DFT results

anti-CdI2-type Ta₂C | DFT-r2SCAN | calculated density: 14.99 g/cm^3 | cohesive energy of the solid: 8.54 eV per atom | DOS at E_F: 0.21 per eV per atom; vs experiment: density 15 g/cm³; Ta2C (hexagonal): cohesive energy 8.58 eV per atom (atomization energy from thermochemical data at 298 K)
orthorhombic PdSe₂ (space group Pbca) | r2SCAN+rVV10 | calculated density: 6.67 g/cm^3 | signed distance to the hull of all other phases (positive above): 8 meV atom⁻¹ | cohesive energy of the solid: 3.58 eV per atom | DOS at E_F: 0.04 per eV per atom; vs experiment: density 6.77 g/cm³ (distorted pyrite-type orthorhombic)
ScAl3O6 (space group Cm) | DFT-r2SCAN | calculated density: 3.59 g/cm^3 | signed distance to the hull of all other phases (positive above): 60 meV atom⁻¹ | cohesive energy of the solid: 6.57 eV per atom
Mg4Sb2Te (space group R-3m) | vdW-DF-cx | calculated density: 4.24 g/cm^3 | signed distance to the hull of all other phases (positive above): 25 meV atom⁻¹